{"formula": "Fe2Al", "case": "(0001) film, about 10 Å thick ({111} on the underlying cubic axes), with Mn for the outermost Fe", "xc": "GGA-PBEsol", "mean distance to the nearest neighbour [Å]": 2.438, "height between the outermost atoms [Å]": 9.289, "distance from a replaced site to the nearest atom of the rest of the film [Å]": 2.448}
{"formula": "ZrTaRu intermetallic", "sg": "I4mm, No. 107", "case": "(110)-oriented surface, 11.3 Å thin film", "xc": "r²SCAN", "mean distance to the nearest neighbour [Å]": 2.659, "distance between the film's outermost nuclei [Å]": 9.357, "shortest distance between two atoms [Å]": 2.534}
{"formula": "Fe5Rh", "case": "(100) film, about 13 Å thick, with Cu for the outermost Fe", "xc": "GGA-PBEsol", "mean distance to the nearest neighbour [Å]": 2.452, "height between the outermost atoms [Å]": 11.68, "distance from a replaced site to the nearest atom of the rest of the film [Å]": 2.458}
{"formula": "Mg3PdCu intermetallic", "sg": "Cmcm, No. 63", "case": "(100)-oriented surface, 6.7 Å thin film", "xc": "r²SCAN", "mean distance to the nearest neighbour [Å]": 2.655, "distance between the film's outermost nuclei [Å]": 4.671, "shortest distance between two atoms [Å]": 2.563}
{"formula": "GaIn4P2As3", "sg": "C2, No. 5", "case": "(100)-oriented surface, 4.7 Å thin film", "xc": "r²SCAN", "mean distance to the nearest neighbour [Å]": 2.472, "distance between the film's outermost nuclei [Å]": 4.135, "shortest distance between two atoms [Å]": 2.300}
{"formula": "SrLaIn intermetallic", "sg": "P63/mmc, No. 194", "case": "(10-10)-oriented surface, 9.7 Å thin film", "xc": "r²SCAN", "mean distance to the nearest neighbour [Å]": 3.304, "distance between the film's outermost nuclei [Å]": 8.208, "shortest distance between two atoms [Å]": 3.130}
{"formula": "Au3AgSn2", "sg": "Cmcm", "case": "(010) surface, 7.6 Å film", "xc": "r²SCAN", "mean distance to the nearest neighbour [Å]": 2.760, "distance between the film's outermost nuclei [Å]": 5.925, "shortest distance between two atoms [Å]": 2.739}
{"formula": "TaNb8 intermetallic", "case": "thin film exposing the (100) face, thickness ≈ 10 Å, V substituted for the outermost Nb", "xc": "GGA-PBEsol", "mean distance to the nearest neighbour [Å]": 2.701, "height between the outermost atoms [Å]": 7.491, "distance from a replaced site to the nearest atom of the rest of the film [Å]": 2.632}
{"formula": "radium silver tin sulfide (RaAg2SnS4)", "sg": "I222, No. 23", "case": "(010)-oriented surface, 10.8 Å thin film", "xc": "HSE", "mean distance to the nearest neighbour [Å]": 2.523, "distance between the film's outermost nuclei [Å]": 10.31, "shortest distance between two atoms [Å]": 2.391}
{"formula": "Fe5Ni intermetallic", "sg": "C2/m, No. 12", "case": "(010)-oriented surface, 10.9 Å thin film", "xc": "GGA-PBEsol", "remark": "not the ground state", "mean distance to the nearest neighbour [Å]": 2.411, "distance between the film's outermost nuclei [Å]": 9.986, "shortest distance between two atoms [Å]": 2.394}
{"formula": "Sr3SiCl2", "sg": "Immm, No. 71", "case": "(100)-oriented surface, 12.2 Å thin film", "xc": "HSE", "mean distance to the nearest neighbour [Å]": 3.021, "distance between the film's outermost nuclei [Å]": 9.498, "shortest distance between two atoms [Å]": 2.919}
{"formula": "BaOsCoO6", "sg": "P312", "case": "(11-20) surface, 10.2 Å film", "xc": "r²SCAN", "mean distance to the nearest neighbour [Å]": 1.910, "distance between the film's outermost nuclei [Å]": 9.946, "shortest distance between two atoms [Å]": 1.674}
{"formula": "Ga4NP2As", "sg": "Cm, No. 8", "case": "(010)-oriented surface, 9.3 Å thin film", "xc": "r²SCAN", "mean distance to the nearest neighbour [Å]": 2.141, "distance between the film's outermost nuclei [Å]": 8.096, "shortest distance between two atoms [Å]": 1.860}
{"formula": "La4In3 intermetallic", "sg": "R-3, No. 148", "case": "(10-10)-oriented surface, 8.4 Å thin film", "xc": "r²SCAN", "mean distance to the nearest neighbour [Å]": 3.263, "distance between the film's outermost nuclei [Å]": 7.710, "shortest distance between two atoms [Å]": 3.081}
{"formula": "calcium aluminum germanide (Ca3Al2Ge4)", "sg": "C2/m, No. 12", "case": "(010)-oriented surface, 8.2 Å thin film", "xc": "r²SCAN", "mean distance to the nearest neighbour [Å]": 2.659, "distance between the film's outermost nuclei [Å]": 6.474, "shortest distance between two atoms [Å]": 2.468}
{"formula": "Ba2ZnAl", "sg": "R3m", "case": "(11-20) surface, 4.5 Å film", "xc": "r²SCAN", "mean distance to the nearest neighbour [Å]": 2.903, "distance between the film's outermost nuclei [Å]": 2.636, "shortest distance between two atoms [Å]": 2.474}